Computed values

The (100) surface of PbRuO4 (lead ruthenium oxide) (P-42_1m) (slab thickness = 9.5 Å) was studied in MACE-MPA-0 (machine-learned potential), where its specific surface energy equals 0.32 J/m^2. Within DFT (r2SCAN), the (111) surface of Ru2P (ruthenium phosphide) (Fm-3m) (slab thickness = 6.3 Å) is found to have a specific surface energy of 1.90 J/m^2. Within r2SCAN+D3(BJ), the (100) surface of Rb2SnO2 (P212121) (11.8 Å film) is found to have a specific surface energy of 0.25 J/m^2. the (311) Cu surface (Fm-3m) (slab thickness = 8.5 Å) was studied in EAM (force field), where its specific surface energy equals 1.47 J/m^2. In the lab, Cu (Fm-3m) shows a mean surface energy of 1.65 J/m² (solid-vapor). the (110) Ti2VC2N surface (I4mm) (slab thickness = 6.3 Å) was studied in DFT (PBEsol), where its specific surface energy equals 1.57 J/m^2. Within DFT (PBEsol), the (100) orthorhombic ZnSiN2 surface (Pna2_1) (slab thickness = 10.5 Å) is found to have a specific surface energy of 2.08 J/m^2. the (10-10) wurtzite InN surface (slab thickness = 15.3 Å) was studied in DFT (PBEsol), where its specific surface energy equals 1.37 J/m^2. The (100) surface of ZrTiO4 (I-4m2) (5.9 Å film) was studied in CHGNet 0.3.0 (machine-learned potential), where its specific surface energy equals 0.55 J/m^2. The (100) surface of Zr3Si (zirconium silicide) (P4_2/n) (slab thickness = 10.9 Å) was studied in DFT (r2SCAN), where its specific surface energy equals 1.95 J/m^2. the (11-20) trigonal BaSi2 surface (slab thickness = 12.2 Å) was studied in DFT (PBE), where its specific surface energy equals 0.42 J/m^2. the (110) MoGeSi surface (I4mm) (slab thickness = 9.3 Å) was studied in PET-OMAD-S (machine-learned potential), where its specific surface energy equals 1.88 J/m^2. Within MACE-MPA-0 (machine-learned potential), the (100) surface of Ta-Ru-Ni compound Ta4RuNi (I422) (slab thickness = 12.5 Å) is found to have a specific surface energy of 2.45 J/m^2. Within MACE-MPA-0 (machine-learned potential), the (110) surface of NbW2Si6 (niobium tungsten silicide) (C2/m) (slab thickness = 8.6 Å) is found to have a specific surface energy of 2.23 J/m^2. Within BLYP, the (110) surface of Fe2CoAl (P4/mmm) (3.9 Å film) (remark: doubtful: it includes the strain energy of another functional's geometry) is found to have a specific surface energy of 1.42 J/m^2. Within DFT-LDA, the (11-20) surface of Co-Cu compound CoCu (R-3m) (slab thickness = 8.6 Å) (remark: doubtful: it includes the strain energy of another functional's geometry) is found to have a specific surface energy of 2.54 J/m^2. Within DFT (PBE), the (11-20) surface of Li4PCl (R-3m) (4.2 Å film) (remark: doubtful: it includes the strain energy of another functional's geometry) is found to have a specific surface energy of 0.37 J/m^2. The (110) surface of TiMoN (titanium molybdenum nitride) (Imma) (slab thickness = 4.5 Å) was studied in DFT (PBEsol), where its specific surface energy equals 2.95 J/m^2. Within PET-OMat-S (machine-learned potential), the (11-20) surface of TaWMoP3 (P3m1) (6.5 Å film) is found to have a specific surface energy of 2.25 J/m^2. The (110) surface of AlScGaN3 (aluminum scandium gallium nitride) (I4mm) (slab thickness = 8.6 Å) was studied in PET-OMat-S (machine-learned potential), where its specific surface energy equals 0.83 J/m^2. The (001) surface of GeSiO4 (P21) (14.0 Å film) was studied in DFT (PBEsol), where its specific surface energy equals 1.63 J/m^2. Within DFT (PBE), the (0001) D019 WCo3 surface (slab thickness = 6.1 Å) (remark: doubtful: it includes the strain energy of another functional's geometry) is found to have a specific surface energy of 3.01 J/m^2. Within DFT (r2SCAN), the (110) surface of AlSb (aluminum antimonide) (F-43m) (slab thickness = 13.1 Å) is found to have a specific surface energy of 0.66 J/m^2. Within rSCAN, the (100) surface of InGaP2 (indium gallium phosphide) (Pmn2_1) (slab thickness = 8.0 Å) (remark: doubtful: it includes the strain energy of another functional's geometry) is found to have a specific surface energy of 0.76 J/m^2. The (010) surface of Fe-Ni compound Fe5Ni (Cmmm) (slab thickness = 3.9 Å) was studied in EAM (force field), where its specific surface energy equals 1.62 J/m^2.